| compound | symmetry | case | method | result |
|---|---|---|---|---|
| tetragonal intermetallic RhPd | P4/mmm, no. 123 | -3.6% strain applied along the [110] axis | MACE-MPA-0 (machine-learned potential) | volume 14.7 Å³/atom |
| orthorhombic intermetallic Ru$_2$Co | Fmmm, no. 69 | - | LDA (VWN) | calculated band gap 0.00 eV |